Computed values

Calculations on monoclinic Zn7Cd7CuGdTe8Se8 [Cm] with r2SCAN+rVV10 (remark: the magnetic order is undecided) yield a maximum local moment m_max of 6.98 μB, a magnetisation μ0M of 0.09 T and a ferromagnetic stabilization energy relative to the lowest competing magnetic order of 0.0 meV per magnetic atom.
Calculations on O1-CoO2 [P-3m1] with r2SCAN+U+rVV10 (remark: the magnetic order is undecided) yield a maximum local moment m_max of 1.04 μB and a magnetisation μ0M of 0.00 T.